Computed values

Y2TiIr3 intermetallic (P4/mmm)
functional: PET-MAD-S 1.6 (machine-learned potential)
bulk modulus: 153 GPa

RbSeO2F (P21/m)
functional: SevenNet-0 (machine-learned potential)
bulk modulus: 11 GPa

InAl4P4As (R3m)
functional: PET-OMat-S (machine-learned potential)
bulk modulus: 74 GPa

La3Cu intermetallic (Imm2)
functional: PET-OMat-S (machine-learned potential)
bulk modulus: 29 GPa

Ga2Se3S2 (Cm)
functional: HSE06
bulk modulus: 15 GPa

CsK2I3 (cesium potassium iodide) (P-3m1)
functional: r2SCAN
bulk modulus: 11 GPa

MnIr7 intermetallic (I4/mmm)
functional: SevenNet-l3i5 (machine-learned potential)
bulk modulus: 334 GPa

TaAuGa2 intermetallic (P4/mmm)
functional: PET-OMat-S (machine-learned potential)
bulk modulus: 141 GPa

Pt9AlSn2 intermetallic (P4/mmm)
functional: MACE-MPA-0 (machine-learned potential)
bulk modulus: 214 GPa

ScInB2N4 (P4/mmm)
functional: PET-MAD-S 1.6 (machine-learned potential)
bulk modulus: 207 GPa

BaPbHgO2Cl2 (Cm)
functional: MACE-MPA-0 (machine-learned potential)
bulk modulus: 29 GPa

Hf4Fe3Zn (P4/mmm)
functional: SevenNet-l3i5 (machine-learned potential)
bulk modulus: 159 GPa

AuPd2NiSn2 intermetallic (P3m1)
functional: HSE06
bulk modulus: 145 GPa

Ca3BiClBr2 (P4/mmm)
functional: SevenNet-0+D3(BJ) (machine-learned potential)
bulk modulus: 35 GPa

AlNbO4 (aluminum niobium oxide) (Cmcm)
functional: SevenNet-l3i5 (machine-learned potential)
bulk modulus: 89 GPa

Ca7Sb3O2 (I4/mmm), on the lattice of Ca7Bi3O2
functional: MACE-MPA-0 (machine-learned potential)
bulk modulus: 38 GPa

Hf2MnIr2NiAl2 (P-4m2)
functional: HSE06
bulk modulus: 203 GPa

Rb2LaInO4 (P2/m), on the lattice of Rb2LaYO4
functional: PBEsol
bulk modulus: 67 GPa

TaPd intermetallic (P4/mmm)
functional: HSE12s
bulk modulus: 223 GPa

Ta4CoRh intermetallic (F-43m)
functional: HSE06
remark: not the ground state; doubtful
bulk modulus: 180 GPa

CaGeTe2 (Imma)
functional: PET-OMAD-S (machine-learned potential)
bulk modulus: 45 GPa

Ga2AlAs2P (Imm2)
functional: r2SCAN
bulk modulus: 79 GPa

Ta4Mo3 (I4mm)
functional: EAM (force field)
bulk modulus: 216 GPa

LuTaN2O (P4mm), P = 10 GPa
functional: r2SCAN
bulk modulus: 187 GPa

C15 NpOs2
functional: PBEsol
bulk modulus: 250 GPa

RhPtAl2 intermetallic (P4/mmm)
functional: vdW-DF2
bulk modulus: 159 GPa

TaNb2W4Ru intermetallic (R-3m)
functional: HSE06
bulk modulus: 275 GPa

Zr4Ta4SiGe3 (Pm)
functional: r2SCAN
bulk modulus: 166 GPa

Sc4Pt2PdNi intermetallic (R-3m)
functional: PET-OMat-S (machine-learned potential)
bulk modulus: 122 GPa

RbKZnTe (rubidium potassium zinc telluride) (F-43m)
functional: r2SCAN
bulk modulus: 15 GPa

Cu2Ga2STe3 (Pc), P1-ordered, unlike-pair fraction 42%
functional: MACE-MPA-0 (machine-learned potential)
bulk modulus: 49 GPa

double perovskite Ba2CaWO6 (Fm-3m)
functional: PBEsol
bulk modulus: 125 GPa